Simulation summary

Q: What does r2SCAN shifted to the HSE06 gap give for LaScO2Te (Cmcm)?
A: The static index of refraction (electronic only) is 2.60, the clamped-ion dielectric permittivity ε(∞) is 6.78, the RI at 589 nm is 2.87, the long-wavelength birefringence is 0.250, the Δn at 589 nm is 0.391 and the energy at which direct absorption first reaches 1 per micrometre is 2.65 eV.

Task: estimate the r2SCAN shifted to the HSE06 gap result for K5InO4 (Pmmn).
Answer: static index of refraction (electronic only) 1.68, clamped-ion dielectric permittivity ε(∞) 2.82, RI at 589 nm 1.73, long-wavelength birefringence 0.031, Δn at 589 nm 0.035 and Abbe coefficient 17

Task: estimate the r2SCAN+rVV10 shifted to the HSE06 gap result for C4H6O2N2 (P21/c).
Answer: static index of refraction (electronic only) 1.69, clamped-ion dielectric permittivity ε(∞) 2.84, RI at 589 nm 1.71, long-wavelength birefringence 0.298, Δn at 589 nm 0.321 and Abbe coefficient 47

Task: estimate the r2SCAN shifted to the HSE06 gap result for Ca3CrN3 (Cmcm).
Answer: static index of refraction (electronic only) 2.63, clamped-ion dielectric permittivity ε(∞) 6.89, RI at 589 nm 3.24, long-wavelength birefringence 0.236, Δn at 589 nm 1.251 and energy at which direct absorption first reaches 1 per micrometre 1.71 eV

Task: estimate the r2SCAN+rVV10 shifted to the HSE06 gap result for CaSb2O4 (C2/m).
Answer: static index of refraction (electronic only) 2.07, clamped-ion dielectric permittivity ε(∞) 4.30, RI at 589 nm 2.15, long-wavelength birefringence 0.134, Δn at 589 nm 0.160 and Abbe coefficient 19

Task: estimate the r2SCAN shifted to the HSE06 gap result for Na2La2Ti3O10 (I4/mmm).
Answer: static index of refraction (electronic only) 2.10, clamped-ion dielectric permittivity ε(∞) 4.42, RI at 589 nm 2.16, long-wavelength birefringence 0.039, Δn at 589 nm 0.036 and Abbe coefficient 27

Q: What does r2SCAN+rVV10 shifted to the HSE06 gap give for Cs2Hg2UTe4 (P2/m)?
A: The static index of refraction (electronic only) is 2.71, the clamped-ion dielectric permittivity ε(∞) is 7.33, the RI at 589 nm is 3.46, the long-wavelength birefringence is 0.498, the Δn at 589 nm is 1.402 and the energy at which direct absorption first reaches 1 per micrometre is 1.94 eV.

Q: What does r2SCAN shifted to the HSE06 gap give for BaGaThN3 (P21/m)?
A: The static index of refraction (electronic only) is 2.39, the clamped-ion dielectric permittivity ε(∞) is 5.69, the RI at 589 nm is 2.52, the long-wavelength birefringence is 0.158, the Δn at 589 nm is 0.190 and the energy at which direct absorption first reaches 1 per micrometre is 2.88 eV.

Task: estimate the r2SCAN+rVV10 shifted to the HSE06 gap result for FeZr6Cl14 (Cmce).
Answer: static index of refraction (electronic only) 2.27, clamped-ion dielectric permittivity ε(∞) 5.18, RI at 589 nm 2.56, long-wavelength birefringence 0.027, Δn at 589 nm 0.062 and energy at which direct absorption first reaches 1 per micrometre 2.35 eV

Q: What does r2SCAN shifted to the HSE06 gap give for Ga2GeO5 (Cmcm)?
A: The static index of refraction (electronic only) is 1.84, the clamped-ion dielectric permittivity ε(∞) is 3.40, the RI at 589 nm is 1.87, the long-wavelength birefringence is 0.022, the Δn at 589 nm is 0.023 and the Abbe coefficient is 50.

Q: What does r2SCAN+rVV10 shifted to the HSE06 gap give for Na3AgPu2Se6 (C2/m)?
A: The static index of refraction (electronic only) is 3.08, the clamped-ion dielectric permittivity ε(∞) is 9.51, the RI at 589 nm is 2.30, the long-wavelength birefringence is 0.850, the Δn at 589 nm is 0.409 and the energy at which direct absorption first reaches 1 per micrometre is 1.00 eV.

Q: What does r2SCAN+rVV10 shifted to the HSE06 gap give for CuPS4 (C2/c)?
A: The static index of refraction (electronic only) is 2.56, the clamped-ion dielectric permittivity ε(∞) is 6.57, the RI at 589 nm is 3.21, the long-wavelength birefringence is 0.706, the Δn at 589 nm is 1.400 and the energy at which direct absorption first reaches 1 per micrometre is 1.82 eV.

Task: estimate the r2SCAN+rVV10 shifted to the HSE06 gap result for Bi2ZnF12 (P-1).
Answer: static index of refraction (electronic only) 1.64, clamped-ion dielectric permittivity ε(∞) 2.69, RI at 589 nm 1.67, long-wavelength birefringence 0.014, Δn at 589 nm 0.014 and Abbe coefficient 29

Q: What does r2SCAN shifted to the HSE06 gap give for KBaPdH3 (P63/mmc)?
A: The static index of refraction (electronic only) is 2.25, the clamped-ion dielectric permittivity ε(∞) is 5.07, the RI at 589 nm is 2.47, the long-wavelength birefringence is 0.201, the Δn at 589 nm is 0.264 and the energy at which direct absorption first reaches 1 per micrometre is 2.84 eV.

Task: estimate the r2SCAN+rVV10 shifted to the HSE06 gap result for Rb4La3CeSe8 (R-3m).
Answer: static index of refraction (electronic only) 2.06, clamped-ion dielectric permittivity ε(∞) 4.24, RI at 589 nm 2.13, long-wavelength birefringence 0.093, Δn at 589 nm 0.108 and Abbe coefficient 22

Task: estimate the r2SCAN shifted to the HSE06 gap+SOC result for BiCuS2 (R-3m).
Answer: static index of refraction (electronic only) 2.97, clamped-ion dielectric permittivity ε(∞) 8.84, RI at 589 nm 3.69, long-wavelength birefringence 0.095, Δn at 589 nm 0.019 and energy at which direct absorption first reaches 1 per micrometre 1.92 eV

Q: What does r2SCAN shifted to the HSE06 gap give for Ce3N4 (R-3m)?
A: The static index of refraction (electronic only) is 3.16, the clamped-ion dielectric permittivity ε(∞) is 10.0, the RI at 589 nm is 3.77, the long-wavelength birefringence is 0.173, the Δn at 589 nm is 0.144 and the energy at which direct absorption first reaches 1 per micrometre is 2.29 eV.

Q: What does r2SCAN shifted to the HSE06 gap give for Na2SmBiS4 (P2/m)?
A: The static index of refraction (electronic only) is 2.54, the clamped-ion dielectric permittivity ε(∞) is 6.45, the RI at 589 nm is 2.74, the long-wavelength birefringence is 0.187, the Δn at 589 nm is 0.256 and the Abbe coefficient is 9.5.

Task: estimate the r2SCAN+rVV10 shifted to the HSE06 gap result for CsRbB2Br8 (P-3).
Answer: static index of refraction (electronic only) 1.75, clamped-ion dielectric permittivity ε(∞) 3.07, RI at 589 nm 1.78, long-wavelength birefringence 0.014, Δn at 589 nm 0.016 and Abbe coefficient 39

Task: estimate the r2SCAN shifted to the HSE06 gap result for CdPdPt2O6 (Cmmm).
Answer: static index of refraction (electronic only) 2.78, clamped-ion dielectric permittivity ε(∞) 7.71, RI at 589 nm 3.07, long-wavelength birefringence 0.065, Δn at 589 nm 0.237 and energy at which direct absorption first reaches 1 per micrometre 2.27 eV

Task: estimate the r2SCAN+U+rVV10 shifted to the HSE06 gap result for Na6MnBr8 (Fm-3m).
Answer: static index of refraction (electronic only) 1.72, clamped-ion dielectric permittivity ε(∞) 2.96, RI at 589 nm 1.75, Abbe coefficient 35, energy at which direct absorption first reaches 1 per micrometre 5.50 eV and calculated onset–gap separation (E_onset − E_gap) 0.69 eV

Q: What does r2SCAN+rVV10 shifted to the HSE06 gap give for C6H6N6S (P21/c)?
A: The static index of refraction (electronic only) is 1.79, the clamped-ion dielectric permittivity ε(∞) is 3.19, the RI at 589 nm is 1.82, the long-wavelength birefringence is 0.226, the Δn at 589 nm is 0.242 and the Abbe coefficient is 30.

Task: estimate the r2SCAN+rVV10 shifted to the HSE06 gap result for Cs3CeBi2Se6 (C2/m).
Answer: static index of refraction (electronic only) 2.42, clamped-ion dielectric permittivity ε(∞) 5.85, RI at 589 nm 2.55, long-wavelength birefringence 0.143, Δn at 589 nm 0.180 and energy at which direct absorption first reaches 1 per micrometre 4.20 eV

Task: estimate the r2SCAN shifted to the HSE06 gap+SOC result for Cs4US5 (I4).
Answer: static index of refraction (electronic only) 2.05, clamped-ion dielectric permittivity ε(∞) 4.20, RI at 589 nm 2.33, long-wavelength birefringence 0.128, Δn at 589 nm 0.259 and energy at which direct absorption first reaches 1 per micrometre 2.13 eV